r²SCAN on r²SCAN+rVV10 geometries predicts that a surface Si atom (bonded to 3 O, and to Ge of the adsorbate; 1.7 Å below the adsorbate-free surface's top heavy atom) beside reacted GeH2 (turned into GeH3O (with OH from the slab, on Si)) on α-cristobalite SiO2(101) with 4.9 single silanols per nm² (coverage 0.61 per nm²) (remark: other products may be lower) has a Bader effective charge of silicon in the ground state of 2.57 e and a Si Bader charge (core-hole state, incl. hole charge) of 2.45 e.